Computed values

compound & space group & system & method & remark & result \\
\hline
monoclinic Gd$_3$Y$_{13}$O$_{24}$ & C2 & (21$\bar{1}$) surface plane, 3 O termination above 3 O, 3 O, 3 O and Gd$_2$Y$_4$, from the bulk band edges & HSE06 & - & E$_{vac}$ − E$_{VBM}$ 6.76 eV \\
triclinic GaPSeS$_3$ & P1 & point defect $\mathrm{V_{S}}$, on the 1a site, fractional coordinates 0.36, 0.86, 0.26 & r2SCAN with HSE06 band edges & further charges may be stable & zero-phonon line for hole capture in charge state -1 2.19 eV; lattice reorganization energy λ (h⁺ capture, initial q = -1) 0.56 eV; avg. phonon energy (h⁺ capture at q = -1) 27 meV; lower bound on the electron–phonon coupling strength (Huang–Rhys S) for hole capture at defect charge -1 21.2; classical barrier for nonradiative hole capture in charge state -1 1.18 eV; emission peak energy for radiative hole capture in charge state -1 1.63 eV \\
rhombohedral Al$_2$(CN$_2$)$_3$ & R$\bar{3}$c & point defect $\mathrm{S_{N}}$ & HSE06 & - & (+/-) level relative to the valence band maximum 2.55 eV; (+/-) level's depth below the conduction band minimum 1.62 eV; (-/3-) level relative to the valence band maximum 4.15 eV; (-/3-) level's depth below the conduction band minimum 0.03 eV \\
tetragonal Al$_2$TeSe$_4$ & I4/m & (100) surface plane, 2 Se termination above Al$_2$Te, from the bulk band edges & HSE06 & - & E$_{vac}$ − E$_{VBM}$ 6.51 eV \\
monoclinic YCuTeS & P2$_1$/c & point defect $\mathrm{N_{S}}$ & DD-RSH-CAM & - & (0/-) level relative to the valence band maximum 0.01 eV; (0/-) level's depth below the conduction band minimum 1.16 eV \\
AgVO3·H2O & Pnma & interstitial Ag & r2SCAN+rVV10 with HSE06 band edges & further charges may be stable & unpaired-electron count n$_{unp}$ at a net charge of +1 0.00; unpaired-electron count n$_{unp}$ at a net charge of 0 1 \\
TiO2-II & Pbcn & (010) surface, ending in 2 O over Ti & r²SCAN & - & outward relaxation of surface O atoms relative to the slab center 0.04 angstrom \\
α-quartz silicon dioxide & P3$_2$21 & $\mathrm{C_{O}}$–$\mathrm{Hf_{Si}}$ pair & r²SCAN & C_O–Hf_Si(+1) may not be converged; the host may rearrange around C_O–Hf_Si(+1) & pair binding energy (isolated defects minus complex) for ($\mathrm{C_{O}}$-$\mathrm{Hf_{Si}}$)$^{•}$ formed from $\mathrm{C_{O}}^{•}$ + $\mathrm{Hf_{Si}}^{×}$ 0.93 eV \\